DFT results

HISS predicts that O interstitial in amorphous In-Ga-O (In:Ga = 1:2) (EF = E_CBM, μ_O = ½E(O2), peroxide site, bond lengths at q = 0: O(1)–Ga 1.95 Å, O(1)–In 2.36 Å, O(2)–Ga 1.91 Å, O(2)–In 2.17 Å) (remark: a learned potential made the glass; not checked against measurements, and a related check on crystals missed; a single hole may be bound too weakly; one site in one model; includes a lasting rearrangement of the glass) has a formation energy (charge -1) of -0.25 eV.